r2SCAN run on nickel(II) hexacyanoplatinate(IV) (NiPt(CN)6) (Fm-3m, #225) finished: EFG V_zz (Ni) = 0.00 ×10²¹ V/m², EFG V_zz (C) = -4.00 ×10²¹ V/m², EFG asymmetry (C) = 0.00, EFG V_zz (N) = -5.85 ×10²¹ V/m², EFG asymmetry (N) = 0.00, N NQCC (absolute value) = 2.89 MHz
r2SCAN+U run on Cr2PaMoO8 (C2, #5) finished: mean atomic volume = 10.8 Å³/atom
r2SCAN run on Hf2MnPt9 (P4/mmm, #123) finished: closest Hf–Pt contact distance = 2.78 Å, closest Mn–Pt contact distance = 2.79 Å, closest Pt–Pt contact distance = 2.79 Å
r2SCAN run on TlCdGaF6 (Imma, #74) finished: ΔE(VB1–VB2) = 0.02 eV
r2SCAN run on YMn6Al6 (Imm2, #44) finished: closest Mn–Mn contact distance = 2.51 Å, closest Mn–Al contact distance = 2.59 Å, closest Y–Al contact distance = 3.01 Å
r2SCAN run on Ti2Rh3Pd3 (Pmmm, #47) finished: ρλ along the worst axis = 12.9 ×10⁻¹⁶ Ω m²
r2SCAN+U run on BaTi2Nb2O6 (P4/mmm, #123) finished: n(Ba 5p) per atom summed over filled states = 5.9, barycentre of the filled part of the Ba 5p band referenced to the Fermi energy = -12.97 eV, n(Ti 3d) per atom summed over filled states = 2.2, barycentre of the filled part of the Ti 3d band referenced to the Fermi energy = -3.86 eV, n(Nb 4d) per atom summed over filled states = 3.6, barycentre of the filled part of the Nb 4d band referenced to the Fermi energy = -3.04 eV
r2SCAN+U run on RbPb2NpI8 (P2/m, #10) finished: mean atoms-in-molecules (AIM) basin volume for Rb = 29.4 Å^3, mean atoms-in-molecules (AIM) basin volume for Pb = 28.4 Å^3, mean atoms-in-molecules (AIM) basin volume for Np = 24.0 Å^3, mean atoms-in-molecules (AIM) basin volume for I = 55.2 Å^3
r2SCAN run on Ti2Co3Zn (P4/mmm, #123) finished: ratio of absorption cross-section to particle volume for a small sphere suspended in water at wavelengths of 400 to 700 nm = 8.6 μm²/μm³, ratio of absorption cross-section to particle volume for a small sphere suspended in water at wavelengths of 700 to 1350 nm = 3.9 μm²/μm³
r2SCAN run on LaRu2Sb2 (I4/mmm, #139) finished: N_5d(E_F) of La in states/(eV·La atom) = 0.57, N_4f(E_F) of La in states/(eV·La atom) = 0.11, N_4d(E_F) of Ru in states/(eV·Ru atom) = 0.50, N_5s(E_F) of Sb in states/(eV·Sb atom) = 0.025, N_5p(E_F) of Sb in states/(eV·Sb atom) = 0.15
r2SCAN run on Y5PtAg2 (Pbam, #55) finished: N_4d(E_F) of Y in states/(eV·Y atom) = 1.11, N_5d(E_F) of Pt in states/(eV·Pt atom) = 0.11, N_4d(E_F) of Ag in states/(eV·Ag atom) = 0.071
HSE06 run on CdAs (Pbca, #61) finished: computed minimum direct energy gap = 0.85 eV, computed E_gap with SO coupling = 0.62 eV